amorphous SiO2 with 4.1 OH per nm², reaction O-H* + O-AlBr2* → (O)2AlBr* + HBr (later ligand exchange; following O-H* + AlBr3 → O-AlBr2* + HBr; the grafted Al is bonded to one O and one OH of the surface), 1.45 nm² cell | ωB97M-V//r²SCAN+rVV10 with a CCSD(T) cluster correction (remark: not checked against measurements; one patch of a glass that a learned potential made; other bonds change too) | E_rxn to fully separated products 1.76 eV | surface reaction energy excluding product desorption 1.06 eV | E_des (product) 0.69 eV
elementary step CH2* → CH* + H* at the Al/Ru-terminated (110) surface of RuAl | rev-vdW-DF2 (remark: not checked against measurements) | ΔE_r (each adsorbed species calculated separately) -0.67 eV
cleavage of SiH3CH3* into SiH2CH3* and H* on the (111) face of Ni/Si-terminated NiSi predosed with 1.9 acac per square nanometre, 1.54 nm² cell, acac: acetylacetonate | optB88-vdW//rev-vdW-DF2 (remark: not checked against measurements) | ΔE_r (each adsorbed species calculated separately) -0.87 eV
dissociation of adsorbed Ta(CH3O)4(NH2) to adsorbed Ta(CH3O)4 and NH2 on N-terminated ε-TaN(10-11) | RPBE//rev-vdW-DF2 (remark: this method puts whole depositions too far uphill; a bond is so stretched that an adsorbate may be little more than its pieces) | ΔE_r (each adsorbed species calculated separately) -1.51 eV
the reaction NH3* → NH2* + H* on Mo(321) precovered with 10.8 F per nm², 1.11 nm² cell | RPBE//rev-vdW-DF2 (remark: not checked against measurements) | ΔE_r (each adsorbed species calculated separately) 0.10 eV
bare (-111) surface of monoclinic HfO2, reaction WF5* → WF4* + F* (further dissociation; following WF6 → WF5* + F*; the grafted W is bonded to two O of the surface), A = 1.31 nm² per surface cell | r²SCAN+rVV10 (remark: not checked against measurements) | reaction energy ΔE -0.71 eV | ΔE_r to the product at the lowest-energy site found -1.70 eV
reaction Al(CH3)2(Cp)* → Al(CH3)(Cp)* + CH3* on Al/Cu-terminated θ-CuAl2(101) | optB88-vdW//rev-vdW-DF2 (remark: this method puts whole depositions too far uphill) | ΔE_r (each adsorbed species calculated separately) -0.01 eV
hydroxylated bixbyite Y2O3(111) with 3.1 bridging OH/nm², reaction O-H* + Si2Cl6 → O-Si(SiCl3)Cl2* + HCl (first ligand exchange; SiCl3 = trichlorosilyl), A = 1.94 nm² per surface cell | RPBE//r²SCAN+rVV10 (remark: not checked against measurements; other bonds change too) | reaction energy from separated reactants to separated products -0.33 eV | energy of reaction from isolated reactants to adsorbed products, before any product desorbs -0.28 eV | E_des (product) -0.04 eV